We ran r²SCAN on MnCoNi2 (P4/mmm) and found that its modulus of the cobalt nuclear quadrupole coupling e²Qq/h is 78.2 MHz, its highest-frequency Co NQR line is 16.8 MHz, its Vzz at the Ni nucleus is 0.40 ×10²¹ V/m², its asymmetry parameter η of the Ni EFG tensor is 0.96, its modulus of the nickel nuclear quadrupole coupling e²Qq/h is 1.58 MHz and its highest-frequency Ni NQR line is 0.903 MHz.

We ran r2SCAN+rVV10 shifted to the HSE06 gap on C13H8BrNOS (P21) and found that its direct absorption onset at α = 1 μm⁻¹ is 3.38 eV, its calculated optical absorption onset relative to Eg is 0.01 eV, its direct absorption onset at α = 10 μm⁻¹ is 3.38 eV, its 589 nm absorption coefficient due to k-conserving transitions is 0.00 per μm and its η_max of an ideal 0.5 μm thick solar cell (direct transitions only) is 1.6 %.

We ran r2SCAN+U on orthorhombic Cs2RbMnO4 (Imm2) and found that its calculated minimum direct energy gap is 2.32 eV.

When olivine-type NaGdGeO4 is calculated with r²SCAN, the maximum spin moment within an atomic sphere is 6.85 μB and the min E(other magnetic orders) − min E(altermagnetic orders) is 0.0 meV per magnetic atom.

We ran HSE on monoclinic Sr3Ac2N4 (C2/m) and found that its calculated VBM–CBM gap is 0.00 eV.

When rhombohedral ordered Zn3In0.25Ga1.75 (R-3m) is calculated with r²SCAN, the spectral extent of optical hyperbolicity is 0.00 eV and the mean imaginary dielectric constant ε₂ due to interband transitions at wavelengths of 800 to 2500 nm is 128.

When tetragonal ZrTaVO6 (P42nm) is calculated with r2SCAN+U, the convex hull distance ΔE_hull is 35 meV atom⁻¹, the calculated density is 6.61 g cm⁻³ and the formation energy per atom including spin-orbit coupling is -3.217 eV atom⁻¹.

When monoclinic Na3Bi2UTe6 (C2/m) is calculated with r2SCAN+rVV10, the electron effective mass in a direction tilted 4 degrees from the a axis is 0.51 m_0, the conduction-band effective mass along b is 0.54 m_0 and the effective electron mass at 4° to the ab-plane normal is 2.2 m_0.